Simulation summary

[PBE+D3(BJ)] WMoS2Se2 (P3m1): me* = 0.55 m₀
[MACE-MPA-0 (machine-learned potential)] RbLaCuO3 (Imm2) (remark: without LO-TO splitting): highest-frequency Γ mode without LO–TO splitting = 504 1/cm
[DFT (LDA)] SnGeSe2 (Pmn21), +3.6% biaxial (010) strain at constant perpendicular cell length: theoretical VBM–CBM gap = 0.73 eV
[DFT (PBE)] GaP (gallium phosphide) (R-3m): polycrystalline longitudinal elastic wave velocity vl = 5.845 km s⁻¹, vt (polycrystal) = 3.543 km s⁻¹, ΘD (elastic) = 422.6 K; vs measured: GaP (F-43m): longitudinal speed of sound 6.32 km/s (298 K), transverse speed of sound 3.75 km/s; GaP (zincblende, F-43m): Debye temperature 460 K (0 K)